{"formula": "ScTiCu4In2", "sg": "P4/mmm, #123", "case": "P4/mmm-type order, 33% pairs of dissimilar atoms", "xc": "r²SCAN", "DOS near EF (about ±0.4 eV) [states/eV per atom]": 0.592, "configurational energy relative to the ordered P4/mmm structure containing 100% unlike pairs [meV per atom]": 172.3}
{"formula": "FePbTeO6", "sg": "P-31c", "xc": "r²SCAN", "remark": "doubtful", "DOS near EF (about ±0.4 eV) [states/eV per atom]": 0.267, "spin polarisation in the vicinity of the Fermi level [%]": 71.32}
{"formula": "Sn5S7", "sg": "P-3m1, #164", "case": "+1.6% biaxial strain parallel to (0001), zero out-of-plane strain", "xc": "r²SCAN+rVV10", "DOS near EF (about ±0.4 eV) [states/eV per atom]": 0.350, "mean in-plane stress σ∥ (positive = tensile) [GPa]": 1.622}
{"formula": "Sr2PtAuZn12", "sg": "I4/mmm, #139", "xc": "HSE03", "DOS near EF (about ±0.4 eV) [states/eV per atom]": 0.405}
{"formula": "Lu6O3N2", "sg": "C2/m, #12", "xc": "PBEsol", "DOS near EF (about ±0.4 eV) [states/eV per atom]": 0.319, "G_VRH [GPa]": 96.10, "isotropic Young's modulus in the Voigt–Reuss–Hill (VRH) scheme [GPa]": 238.6, "νH": 0.241, "longitudinal sound speed in the polycrystalline material [km/s]": 4.812, "polycrystalline shear wave velocity [km/s]": 2.810}
{"formula": "Sc4CSeS2", "sg": "Fmmm, #69", "xc": "v2-sregTM", "DOS near EF (about ±0.4 eV) [states/eV per atom]": 0.368}
{"formula": "PtSbS", "sg": "P2_13, #198", "case": "under 2 GPa", "xc": "PBEsol", "DOS near EF (about ±0.4 eV) [states/eV per atom]": 0.418}
{"formula": "SnSeS", "sg": "P4/mbm, #127", "xc": "r²SCAN", "DOS near EF (about ±0.4 eV) [states/eV per atom]": 0.080}
{"formula": "ScRhSi", "sg": "Pnma", "xc": "LDA", "DOS near EF (about ±0.4 eV) [states/eV per atom]": 0.498}
{"formula": "TaMo3Se6Te2", "sg": "P-6m2, #187", "xc": "OFR2", "DOS near EF (about ±0.4 eV) [states/eV per atom]": 0.267}
{"formula": "ordered SnS1.2Te0.8", "sg": "P3m1, #156", "case": "+1.6% biaxial strain parallel to (0001), zero out-of-plane strain", "xc": "TM", "DOS near EF (about ±0.4 eV) [states/eV per atom]": 0.243}
{"formula": "FeIr2Zn", "sg": "P4/mmm", "case": "+1% biaxial strain in the (001) plane", "xc": "PBEsol", "DOS near EF (about ±0.4 eV) [states/eV per atom]": 0.904, "max. atomic spin moment ms [μ_B]": 2.292, "orbital magnetic moment μL of the most magnetic species [μ_B]": 0.087, "strain energy [meV per atom]": 1.908, "mean in-plane stress σ∥ (positive = tensile) [GPa]": 2.281}